Simulation summary

Compound & Space group & Theory & Bulk elastic modulus [GPa] \\
\hline
OSi3Y & No. 164 & r²SCAN & 105 \\